monoclinic BaSiO<sub>3</sub> (#15) by DFT-r2SCAN → second-order elastic constant C<sub>11</sub> 93.3 GPa, second-order elastic constant C<sub>12</sub> 42.6 GPa, second-order elastic constant C<sub>13</sub> 55.5 GPa, second-order elastic constant C<sub>22</sub> 95.6 GPa, second-order elastic constant C<sub>23</sub> 57.3 GPa, second-order elastic constant C<sub>33</sub> 137 GPa
HfNbCu2Sn4 (P4mm) by DFT-r2SCAN → second-order elastic constant C<sub>11</sub> 184 GPa, second-order elastic constant C<sub>12</sub> 87.6 GPa, second-order elastic constant C<sub>13</sub> 78.8 GPa, second-order elastic constant C<sub>33</sub> 159 GPa, second-order elastic constant C<sub>44</sub> 45.6 GPa, second-order elastic constant C<sub>66</sub> 82.5 GPa
tetragonal MnCrGeO<sub>6</sub> (#102) by r2SCAN+U → second-order elastic constant C<sub>11</sub> 331 GPa, second-order elastic constant C<sub>12</sub> 220 GPa, second-order elastic constant C<sub>13</sub> 169 GPa, second-order elastic constant C<sub>33</sub> 517 GPa, second-order elastic constant C<sub>44</sub> 124 GPa, second-order elastic constant C<sub>66</sub> 252 GPa
rhombohedral Ca<sub>2</sub>Rh<sub>3</sub>Si (#166) by DFT-r2SCAN → second-order elastic constant C<sub>11</sub> 224 GPa, second-order elastic constant C<sub>12</sub> 76.6 GPa, second-order elastic constant C<sub>13</sub> 86.4 GPa, second-order elastic constant C<sub>33</sub> 217 GPa, second-order elastic constant C<sub>44</sub> 40.4 GPa, second-order elastic constant C<sub>14</sub> 7.3 GPa
orthorhombic Tb<sub>3</sub>Pt<sub>2</sub>Ga<sub>9</sub> (#71) by DFT-r2SCAN → second-order elastic constant C<sub>44</sub> 73.9 GPa, second-order elastic constant C<sub>55</sub> 84.0 GPa, second-order elastic constant C<sub>66</sub> 41.7 GPa
monoclinic MoOF (#12) by r2SCAN+U+rVV10 → second-order elastic constant C<sub>44</sub> 50.5 GPa, second-order elastic constant C<sub>55</sub> 50.8 GPa, second-order elastic constant C<sub>66</sub> 64.4 GPa, second-order elastic constant C<sub>15</sub> -35.9 GPa, second-order elastic constant C<sub>25</sub> -20.5 GPa, second-order elastic constant C<sub>35</sub> -68.3 GPa
rhombohedral Al<sub>8</sub>BC<sub>5</sub> (#166) by DFT-r2SCAN → second-order elastic constant C<sub>11</sub> 271 GPa, second-order elastic constant C<sub>12</sub> 148 GPa, second-order elastic constant C<sub>13</sub> 73.3 GPa, second-order elastic constant C<sub>33</sub> 307 GPa, second-order elastic constant C<sub>44</sub> 106 GPa, second-order elastic constant C<sub>14</sub> 1.6 GPa
hexagonal Tb<sub>5</sub>CuBi<sub>3</sub> (#189) by r2SCAN+rVV10 → second-order elastic constant C<sub>11</sub> 120 GPa, second-order elastic constant C<sub>12</sub> 63.9 GPa, second-order elastic constant C<sub>13</sub> 35.2 GPa, second-order elastic constant C<sub>33</sub> 116 GPa, second-order elastic constant C<sub>44</sub> 26.7 GPa
tetragonal TaO<sub>2</sub> (#88) by DFT-r2SCAN → second-order elastic constant C<sub>11</sub> 452 GPa, second-order elastic constant C<sub>12</sub> 112 GPa, second-order elastic constant C<sub>13</sub> 205 GPa, second-order elastic constant C<sub>33</sub> 442 GPa, second-order elastic constant C<sub>44</sub> 103 GPa, second-order elastic constant C<sub>66</sub> 59.7 GPa
orthorhombic Ta<sub>5</sub>In (#65) by DFT-r2SCAN → second-order elastic constant C<sub>44</sub> 99.5 GPa, second-order elastic constant C<sub>55</sub> 99.3 GPa, second-order elastic constant C<sub>66</sub> 48.5 GPa
SrRuPF (P4/nmm) by DFT-r2SCAN → second-order elastic constant C<sub>11</sub> 184 GPa, second-order elastic constant C<sub>12</sub> 80.7 GPa, second-order elastic constant C<sub>13</sub> 59.6 GPa, second-order elastic constant C<sub>33</sub> 112 GPa, second-order elastic constant C<sub>44</sub> 40.8 GPa, second-order elastic constant C<sub>66</sub> 87.2 GPa
orthorhombic C<sub>2</sub>H<sub>14</sub>N<sub>6</sub>O<sub>6</sub>P<sub>2</sub>Zn (#43) by r2SCAN+rVV10 → second-order elastic constant C<sub>11</sub> 30.9 GPa, second-order elastic constant C<sub>12</sub> 27.1 GPa, second-order elastic constant C<sub>13</sub> 27.0 GPa, second-order elastic constant C<sub>22</sub> 43.3 GPa, second-order elastic constant C<sub>23</sub> 26.9 GPa, second-order elastic constant C<sub>33</sub> 53.2 GPa
B2 LuIr by DFT-r2SCAN → second-order elastic constant C<sub>11</sub> 198 GPa, second-order elastic constant C<sub>12</sub> 141 GPa, second-order elastic constant C<sub>44</sub> 76.7 GPa
trigonal BaCa<sub>2</sub>O<sub>3</sub> (#164) by DFT-r2SCAN → second-order elastic constant C<sub>11</sub> 167 GPa, second-order elastic constant C<sub>12</sub> 59.5 GPa, second-order elastic constant C<sub>13</sub> 59.0 GPa, second-order elastic constant C<sub>33</sub> 191 GPa, second-order elastic constant C<sub>44</sub> 61.5 GPa, second-order elastic constant C<sub>14</sub> 2.3 GPa
Y6PtIn2 (P-62m) by DFT-r2SCAN → second-order elastic constant C<sub>11</sub> 88.7 GPa, second-order elastic constant C<sub>12</sub> 48.7 GPa, second-order elastic constant C<sub>13</sub> 43.0 GPa, second-order elastic constant C<sub>33</sub> 90.5 GPa, second-order elastic constant C<sub>44</sub> 40.5 GPa
hexagonal Zr<sub>2</sub>NS (#194) by DFT-r2SCAN → second-order elastic constant C<sub>11</sub> 286 GPa, second-order elastic constant C<sub>12</sub> 105 GPa, second-order elastic constant C<sub>13</sub> 125 GPa, second-order elastic constant C<sub>33</sub> 318 GPa, second-order elastic constant C<sub>44</sub> 130 GPa
monoclinic Y<sub>6</sub>P<sub>5</sub>F (#12) by DFT-r2SCAN → second-order elastic constant C<sub>11</sub> 154 GPa, second-order elastic constant C<sub>12</sub> 43.2 GPa, second-order elastic constant C<sub>13</sub> 52.1 GPa, second-order elastic constant C<sub>22</sub> 154 GPa, second-order elastic constant C<sub>23</sub> 51.5 GPa, second-order elastic constant C<sub>33</sub> 146 GPa
monoclinic YTiIrO<sub>6</sub> (#15) by DFT-r2SCAN → second-order elastic constant C<sub>44</sub> 76.9 GPa, second-order elastic constant C<sub>55</sub> 78.4 GPa, second-order elastic constant C<sub>66</sub> 81.4 GPa, second-order elastic constant C<sub>15</sub> -25.2 GPa, second-order elastic constant C<sub>25</sub> 2.0 GPa, second-order elastic constant C<sub>35</sub> 10.5 GPa
KNiPS4 (P42/mnm) by r2SCAN+rVV10 → second-order elastic constant C<sub>11</sub> 38.9 GPa, second-order elastic constant C<sub>12</sub> 33.6 GPa, second-order elastic constant C<sub>13</sub> 9.3 GPa, second-order elastic constant C<sub>33</sub> 24.2 GPa, second-order elastic constant C<sub>44</sub> 4.0 GPa, second-order elastic constant C<sub>66</sub> 29.3 GPa
tetragonal SrRuCuGe<sub>2</sub> (#119) by DFT-r2SCAN → second-order elastic constant C<sub>11</sub> 144 GPa, second-order elastic constant C<sub>12</sub> 39.0 GPa, second-order elastic constant C<sub>13</sub> 59.3 GPa, second-order elastic constant C<sub>33</sub> 71.1 GPa, second-order elastic constant C<sub>44</sub> 58.6 GPa, second-order elastic constant C<sub>66</sub> 27.5 GPa
monoclinic C<sub>3</sub>H<sub>5</sub>LiO<sub>4</sub> (#14) by r2SCAN+rVV10 → second-order elastic constant C<sub>44</sub> 7.5 GPa, second-order elastic constant C<sub>55</sub> 16.2 GPa, second-order elastic constant C<sub>66</sub> 6.0 GPa, second-order elastic constant C<sub>15</sub> 19.2 GPa, second-order elastic constant C<sub>25</sub> 5.2 GPa, second-order elastic constant C<sub>35</sub> 19.2 GPa
orthorhombic ZrTaNi<sub>2</sub> (#38) by DFT-r2SCAN → second-order elastic constant C<sub>44</sub> 6.1 GPa, second-order elastic constant C<sub>55</sub> 112 GPa, second-order elastic constant C<sub>66</sub> 84.2 GPa
orthorhombic Sc<sub>2</sub>CoNi<sub>2</sub> (#71) by DFT-r2SCAN → second-order elastic constant C<sub>11</sub> 202 GPa, second-order elastic constant C<sub>12</sub> 111 GPa, second-order elastic constant C<sub>13</sub> 86.3 GPa, second-order elastic constant C<sub>22</sub> 197 GPa, second-order elastic constant C<sub>23</sub> 63.5 GPa, second-order elastic constant C<sub>33</sub> 171 GPa
WC-type ZrTe by DFT-r2SCAN → second-order elastic constant C<sub>11</sub> 137 GPa, second-order elastic constant C<sub>12</sub> 62.8 GPa, second-order elastic constant C<sub>13</sub> 80.8 GPa, second-order elastic constant C<sub>33</sub> 200 GPa, second-order elastic constant C<sub>44</sub> 103 GPa